First-principles data

Task: estimate the ωB97M-V/SMD//B3LYP-D4 with no outer waters result for aqueous-phase [AlBr(H2O)5]2+ (geometry: octahedral, multiplicity: 1).
Answer: Wiberg bond order from Al to Br 0.73, lowest Wiberg bond order from Al to water 0.35 and highest Wiberg bond order from Al to water 0.37